DFT results

We ran DFT (r2SCAN) on body-centered cubic Al (remark: doubtful: the cell is unstable against strain in DFT) and found that its elastic constant C11 is 58.05 GPa, its elastic constant C12 is 94.85 GPa and its elastic constant C44 is 57.80 GPa.
We ran PBEsol+SOC on Sc2PbHfO6 [R-3, No. 148] (at a pressure of 3 GPa) and found that its volume is 13.8 Å³/atom.
We ran DFT (r2SCAN) on a two-dimensional crystal of ZrSe2 and found that its formation energy is -1.56 eV/atom.
We ran DFT (LDA) on Hf3CN2 [P-3m1, No. 164] (+2% uniaxial strain parallel to [0001]) and found that its density of states within about 0.2 eV of the Fermi level is 0.265 states/eV per atom, its energy relative to the unstrained cell is 5.283 meV/atom and its uniaxial stress, positive in tension is 7.736 GPa.
When a sheet of Al2SeS (+1.5% biaxial strain in its plane) is calculated with hybrid DFT (HSE06), the calculated smallest direct gap is 2.907 eV.
We ran revTPSS on WMoGe2Si2 [Cm] (-3% biaxial strain in the (010) plane, other dimensions held) and found that its density of states within about 0.4 eV of the Fermi level is 0.157 states/eV per atom.
When Fe5Co2PtNi2 [P4/mmm] is calculated with EAM (force field) (remark: doubtful: it relaxed to a cell whose proportions differ from the given one's by over 8%), the volume is 11.5 Å³/atom.
When PtIrCu2 [R3m, No. 160] is calculated with SevenNet-l3i5 (machine-learned potential), the bulk modulus is 222 GPa.
When LiLaV3O8 [P3, No. 143] is calculated with PBE+U, the volume is 12.3 Å³/atom.
When Sc3Y2N5 [Immm, No. 71] is calculated with DFT (PBEsol) (remark: without LO-TO splitting), the highest zone-center phonon frequency is 611 cm-1.
When Si3CGe2 [P3m1, No. 156] ((0001) biaxial strain, ε∥ = -4.5%, ε⊥ = 0) is calculated with DFT (PBEsol), the mean distance to the nearest neighbour is 2.105 Å, the shortest distance from Ge to its first shell of neighbours is 2.264 Å and the longest distance from Ge to its first shell of neighbours is 2.339 Å.
We ran DFT (PBE) on Si2As2O [Cmc2_1, No. 36] (remark: without LO-TO splitting) and found that its highest zone-center phonon frequency is 836 cm-1.
We ran DFT (PBEsol) on Al2PN [P-4m2, No. 115] (at a pressure of 2 GPa) and found that its density of states at the Fermi level is 0.118 states/eV per atom.
We ran optB88-vdW on ordered Sn0.5Ge0.5S0.25Se0.75 [Pm, No. 6] and found that its calculated smallest direct gap is 1.070 eV.
When a sheet of SnGeSe2 (+1.2% biaxial strain in its plane) is calculated with rev-vdW-DF2 (remark: doubtful), the longest distance from Sn to its first shell of neighbours is 2.797 Å.
When ordered WS1.5Se0.5 [Cm, No. 8] (ε_biax = -2% in the (100) plane) is calculated with PBE+D3(BJ), the volume is 17.5 Å³/atom.